Calculated properties

PBEsol+D3(BJ) predicts that GaAs (gallium(III) arsenide) (P6$_{3}$/mmc) has a density of states within about 0.2 eV of the Fermi energy of 0.398 states/eV per atom and a mean carrier speed at the Fermi energy of 9.315 10⁵ m/s.
r2SCAN gives ordered Hg$_{0.5}$Zn$_{0.5}$Te (R-3m) (in the PbZnTe$_{2}$ lattice) a density of states within about 0.2 eV of the Fermi energy of 0.649 states/eV per atom and a mean carrier speed at the Fermi energy of 5.046 10⁵ m/s.
r2SCAN predicts that HfCrN$_{2}$ (P4/mmm) has a density of states within about 0.2 eV of the Fermi energy of 0.310 states/eV per atom, a mean carrier speed at the Fermi energy of 6.151 10⁵ m/s, a spin polarisation of the electronic states near the Fermi level of 38.19 % and a max. atomic spin moment m$_{s}$ of 3.023 Bohr magnetons.
PBE+D3(BJ) predicts that 1T-titanium(IV) selenide (P-3m1) (+2% biaxial strain parallel to (0001)) has a density of states within about 0.2 eV of the Fermi energy of 0.304 states/eV per atom, a mean carrier speed at the Fermi energy of 3.733 10⁵ m/s, a strain energy of 6.231 meV per atom and a ⟨σ$_{∥}$⟩ (tension positive) of 2.625 GPa.